First-principles data

HSE06 (partly with r2SCAN force constants) + T-matrix run on Al1 As1, Fe_i, charge-neutral, N↑ − N↓ = 2 (remark: not checked against measurements; leaves out scattering by the defect's spin or reorientation) finished: first (lowest) phonon-scattering resonance frequency, from phase shifts, whether sharp or broad = 4.2 THz
LAK on r2SCAN geometries run on GaSb:Se (F-43m, N_Se = 5.5×10²⁰ cm⁻³, 3.12% of Sb sites), neutral dopant repeated periodically, cell clamped at the dopant-free r2SCAN+rVV10 lattice, SO coupling ignored (remark: not checked against measurements) finished: rms electron–impurity matrix element times supercell volume at momentum transfer 0.89 Å⁻¹, 0.14 eV from the band edge = 180 eV Å³
r2SCAN run on amorphous In-Ga oxide (In:Ga = 2:1), In atom (bonded to 5 O; 2.49 Å from the defect) at interstitial H (charge +1; as a hydroxyl; nearest metals In at 2.5 Å, In at 2.5 Å, In at 2.8 Å, In at 3.0 Å and In at 3.1 Å) (remark: such values missed their lab check, which had only other elements; a learned potential made the glass; the sign means little, as η is near 1) finished: C_Q (e²qQ/h) of ¹¹⁵In = 106 MHz, quadrupolar asymmetry = 0.98
r2SCAN run on added boron atom in amorphous WSi2, in one cell, at the most stable site, with nearby atoms Si 1.99, Si 2.03, Si 2.04, Si 2.14, W 2.27, W 2.29 Å away (remark: a learned potential made the glass) finished: wavenumber of the lowest of three localised boron modes in a rigid host = 461 cm⁻¹, ν2 of B (fixed host, ν1 ≤ ν2 ≤ ν3) = 637 cm⁻¹, highest of the three B vibrational frequencies with host atoms fixed = 698 cm⁻¹
HSE06 on r2SCAN+rVV10 geometries run on layered hexagonal (held flat) GaN with Mg on 8.33% of the cation sites and Ti on 8.33% of the cation sites, clamped to the wurtzite phase's (0001) plane at +2% biaxial strain, one quasi-random Ga40Mg4Ti4N48 cell (remark: not checked against measurements) finished: E_VBM − E_VBM(wurtzite film), aligned at the anions = 0.52 eV, CBM relative to the wurtzite film's CBM (anion-aligned) = 0.26 eV
r2SCAN+rVV10//rev-vdW-DF2 run on CH2CH2OH* on Ru(0001) with C5H5 preadsorbed at 1.9 nm⁻², 1.59 nm² surface supercell (remark: the same calculation in rev-vdW-DF2 missed its lab check on clean surfaces) finished: ΔEf (vs. CH4(g), H2O(g), H2(g)) = 1.34 eV
r2SCAN+rVV10//rev-vdW-DF2 run on CH3CCH(ads) on (Al,Ni)-terminated NiAl(110) with Al(CH3)(ads) already present at 5.3 nm⁻², 0.94 nm² surface supercell (remark: the same calculation in rev-vdW-DF2 missed its lab check on clean surfaces) finished: adsorption energy (negative values indicate binding) = -1.95 eV, coverage-induced change in adsorption energy from the clean surface (positive if weaker) = 0.34 eV
HSE06 run on in-layer Re interstitial defect in free-standing ML 2H-MoS2 (remark: the same atoms are lower as another defect; a hybrid suits the metal reservoir poorly; not checked against measurements) finished: ΔHf for q = 0 with hcp Re as the reservoir = 5.32 eV
ωB97X-D3(BJ) run on gas-phase oxidative addition Rh(EtCp) + SiH2Cl2 → RhH(SiHCl2)(EtCp) (remark: a species has a lower, rearranged form; an atom bridges the metal and another atom in the product) finished: ΔrS(298 K, 1 bar) = -194.5 J/(mol K), reaction zero-point energy change ΔE_ZPE = 5.6 kJ/mol
r2SCAN run on an O vacancy near the interface of Al2O3 on In0.5Ga0.5As(110), 0.8 Å into the amorphous Al2O3 from interface 2, the lower (110) face of In0.5Ga0.5As against Al2O3, at a site bonded to 2 Al + 1 Ga, Fermi level at the VBM of In0.5Ga0.5As, against O2 molecules (remark: one site in one model; includes a wider rearrangement of the stack; not checked against measurements) finished: formation energy (q = 0) = 6.02 eV, formation energy (q = -1) = 6.46 eV
HSE06 run on O vacancy with added NH near the interface of monoclinic HfO2(001) on amorphous SiO2, 6.2 Å into the a-SiO2 from interface 1 (remark: one site in one model; this method missed its lab check) finished: isotropic 14N hyperfine parameter at the most spin-polarized atom in charge state +1 = 30.9 MHz
r2SCAN on HSE06 geometries run on Si, Ga_Si-Ni_i pair, charge 0, spin 1/2, about Cs symmetry, nucleus: Si with 1 Ni at 2.33 Å, 3 Si at 2.34 to 2.37 Å and 1 Ga at 2.55 Å, 2.33 Å from the atom with the most spin, mean of 2 alike finished: atomic spin population (Voronoi partitioning) = 0.075 electrons
HSE06-D3(BJ)//r2SCAN+rVV10 run on α-cristobalite SiO2(101) with 4.9 single silanols per nm², reaction Zr-O-H* + Zr(NMe2)4 → Zr-O-Zr(NMe2)3* + HNMe2 (next cycle's ligand exchange; following O-H* + ZrCl4 → O-ZrCl3* + HCl and then O-ZrCl3* + H2O → O-ZrCl2(OH)* + HCl and then O-ZrCl2(OH)* + H2O → O-ZrCl(OH)2* + HCl and then O-ZrCl(OH)2* + H2O → O-Zr(OH)3* + HCl; the grafted Zr is bonded to one O and one OH of the surface), 1.63 nm² cell finished: computed HOMO–LUMO gap of the thin slab before reaction (including surface states) = 7.48 eV, pre-reaction HOMO level of the slab relative to E_vac = -8.62 eV, vacuum-referenced LUMO level of the slab prior to the reaction = -1.14 eV, computed transition-state bandgap of the thin slab with surface states included = 4.56 eV, computed thin-slab band gap including surface states after the reaction and removal of any gaseous product = 4.28 eV, vacuum-referenced highest occupied level of the reacted slab once any volatile product has desorbed = -5.55 eV
HSE06 on r2SCAN geometries run on amorphous In-Ga-Zn oxide (In:Ga:Zn = 1:4:1), O atom (bonded to 3 Ga; 3.18 Å from the defect) at interstitial H (charge -1; as a hydroxyl; nearest metals Ga at 2.5 Å, Ga at 2.6 Å, In at 2.8 Å, Ga at 2.8 Å and Ga at 3.6 Å) (remark: such values missed their lab check; a learned potential made the glass; metals trap two of the electrons, and in HSE06 such forms are almost never as stable as charge +1) finished: ¹⁷O C_Q = 4.86 MHz
r2SCAN+rVV10 run on polar Pca2_1 Hf0.5Zr0.5O2(001) slab between the O faces of two RuO2(100) electrodes shorted together, 8 cation planes thick, ordered alloy, rutile RuO2 strained to fit the film, abrupt single-domain model, polarization counted from cubic fluorite, with 1/2 O added and 1/2 H added for each outermost cation at its top interface, polarized away from the top interface, planes counted from the interface that the polarization points away from (remark: not checked against measurements; the film became distorted at an interface) finished: DOS at the Fermi level in cation layer 1 = 0.031 per eV per cation, DOS at the Fermi level in cation layer 2 = 0.0020 per eV per cation, DOS at the Fermi level in cation layer 3 = 0.00025 per eV per cation, DOS at the Fermi level in cation layer 4 = 2.1e-05 per eV per cation, DOS at the Fermi level in cation layer 5 = 1.8e-05 per eV per cation, DOS at the Fermi level in cation layer 6 = 0.00017 per eV per cation
r2SCAN+rVV10 run on antipolar Pbca-ZrO2 with 12.5% of the host cations replaced by gallium and 3.12% of the oxygen sites left vacant to compensate, lattice-matched to the polar phase's (111) plane under -2% biaxial strain, own minimum-energy orientation, cation disorder from a single Zr28Ga4O62 SQS (remark: not checked against measurements) finished: shortest pseudocubic lattice parameter = 4.994 Å, intermediate pseudocubic lattice parameter = 5.040 Å, maximum pseudocubic lattice parameter = 5.202 Å
binary-encounter-Bethe (BEB) theory on G0W0 levels//ωB97X-D3(BJ) run on gaseous BCl3(OMe2), name: trichloro(dimethyl ether)boron (remark: not checked against measurements) finished: incident electron energy at maximum ionization cross section = 72 eV
DD-r2SCAN run on sinoite (Si2N2O), N_O-N_O pair, lowest formation energy configuration for each q (remark: not checked against measurements) finished: V_rel (q = +2, EF = VBM) = 8.9 Å³, V_rel (q = +2, EF = CBM) = 29.2 Å³, formation energy shift per percent of tensile biaxial (001) strain, q = +2, at EF = EV = -144 meV/%, dE_f/dε (uniaxial stress ∥ [100], tensile ε > 0, q = +2, EF = E_VBM) = 42 meV/%
r2SCAN run on amorphous In-Ga-Zn oxide (In:Ga:Zn = 2:1:1), O atom (bonded to 2 In and 1 Ga; to 3 In and 1 Ga without the defect; 1.73 Å from the defect) at interstitial H (charge -1; as a hydroxyl; nearest metals Ga at 2.4 Å, In at 2.5 Å, Ga at 2.7 Å, Zn at 2.7 Å and In at 2.7 Å) (remark: not checked against measurements; a learned potential made the glass; metals trap two of the electrons, and in HSE06 such forms are almost never as stable as charge +1; includes a lasting rearrangement of the glass; without the cell's charged background, about 0.2 eV higher per unit of positive charge; with the core hole its sign may differ) finished: initial-state O 1s core-level binding energy shift relative to the O average in the defect-free film = 0.23 eV, initial-state O 1s core-level binding energy shift relative to the same atom in the defect-free structure = -0.04 eV
r2SCAN on HSE06 geometries run on O1 Zn1, Cu_Zn-N_O pair, charge -1, spin 1/2, about C3v symmetry, nucleus: Zn with 4 O at 1.95 to 1.98 Å, 3.25 Å from the atom with the most spin, mean of 3 alike finished: zinc-67 nuclear quadrupole coupling constant (NQCC) = -2.54 MHz, atomic spin population (Voronoi partitioning) = 0.003 electrons
r2SCAN with HSE06 band edges run on Zn4SeS3 (P-43m), interstitial Ar, an ordered alloy (remark: the carriers may be the host's own; a lower state may be missing; the host's gap may be too narrow) finished: transition level ε(2+/0) measured from the VBM = 0.99 eV, transition level ε(2+/0) measured down from the CBM = 2.04 eV
RPBE//r2SCAN+rVV10 run on clean Pt(111), reaction OMe* + H* → MeOH (ligand's removal by adsorbed hydrogen; following MeOH → OMe* + H*), surface cell area 1.07 nm² (remark: not checked against measurements; its electronic state is in doubt) finished: activation energy Ea = 0.23 eV, Ea,rev (from adsorbed products) = 0.92 eV, energetic span δE, max(Ej − Ei) with state j after state i, desorption included = 0.23 eV
HSE06 run on V_O–H complex near the a-Al2O3/β-Ga2O3(-201) interface, 0.7 Å into the a-Al2O3 from interface 2 (remark: one site in one model; the passivant doesn't stay bonded at the defect; its depth differs with its charge; this method missed its lab check) finished: charge transition level (CTL) +3/+1 with the β-Ga2O3 VBM set to zero = 3.44 eV
harmonic transition-state theory on optB88-vdW//rev-vdW-DF2 run on reaction of adsorbed MoO2Br2 with adsorbed SiI3 to adsorbed MoO2Br and adsorbed SiBrI3 on Mo/Si-terminated tetragonal MoSi2(110) (remark: the same calculation in rev-vdW-DF2 missed its lab check on barriers; a much lower path may exist) finished: base-10 logarithm of the per-site forward rate constant in s⁻¹ at 200 °C and unit coverages = 0.0, base-10 logarithm of the per-site forward rate constant in s⁻¹ at 300 °C and unit coverages = 2.3, base-10 logarithm of the per-site forward rate constant in s⁻¹ at 400 °C and unit coverages = 3.9, log₁₀(k_−1/s⁻¹), reverse step, per site with θ = 1 for each reacting adsorbate, T = 300 °C = 7.7